HSE gives the (10-10) surface of RbLi2SbBr6 in R-3 (7.9 Å film) (remark: doubtful: it includes the strain energy of another functional's geometry) a specific surface energy of 0.12 J m-2.

r²SCAN gives the (11-20) facet of CrZrCN in R3m (film thickness 6.3 Å) (remark: not the ground state; doubtful: it includes the strain energy of another functional's geometry) a specific surface energy of 3.15 J m-2.

SevenNet-0 (machine-learned potential) predicts that the (110) surface of RuFeRhGa in F-43m (4.2 Å film) has a specific surface energy of 1.66 J m-2.

r2SCAN+SOC gives the (110) facet of La3Pt3P2 in Cmcm (film thickness 7.8 Å) (remark: doubtful: it includes the strain energy of another functional's geometry) a specific surface energy of 1.34 J m-2.

HSE12s predicts that the (110) facet of TiCoAgAl in P4mm (film thickness 16.1 Å) (remark: doubtful: it includes the strain energy of another functional's geometry) has a specific surface energy of 1.43 J m-2.

r²SCAN predicts that the (010) surface of Cu2HgSiSSe3 in Cm (4.0 Å film) has a specific surface energy of 0.38 J m-2.

vdW-DF-C09 gives the (010) facet of YBiO4 in C2/c (film thickness 11.0 Å) (remark: doubtful: it includes the strain energy of another functional's geometry) a specific surface energy of 1.70 J m-2.

r²SCAN predicts that the (010) facet of CaAg2GeF8 in Cmmm (film thickness 11.4 Å) has a specific surface energy of 0.11 J m-2.

r2SCAN+D3(BJ)-ATM gives the (010) facet of InGaSe3 in Cc (film thickness 17.9 Å) a specific surface energy of 0.46 J m-2.

r2SCAN+rVV10 gives the (100) surface of LaRhNiSnSb in P4/nmm (8.8 Å film) (remark: doubtful: it includes the strain energy of another functional's geometry) a specific surface energy of 1.30 J m-2.

HISS predicts that the (10-10) facet of Y2NO in R-3m (film thickness 9.8 Å) (remark: doubtful: it includes the strain energy of another functional's geometry) has a specific surface energy of 1.73 J m-2.

HSE predicts that the (110) facet of CaLa4Te5 in I4/mmm (film thickness 12.7 Å) (remark: doubtful: it includes the strain energy of another functional's geometry) has a specific surface energy of 0.37 J m-2.